Calculated properties

ordered HgS₀.₂₅Se₀.₅Te₀.₂₅ [R3m, No. 160] | PET-MAD-S 1.6 (machine-learned potential) | VRH shear modulus G 12.98 GPa | aggregate Young's modulus Y (VRH) 35.50 GPa | elastic stiffness constant C11 66.68 GPa | elastic stiffness constant C12 35.01 GPa | elastic stiffness constant C13 30.43 GPa | elastic stiffness constant C33 75.69 GPa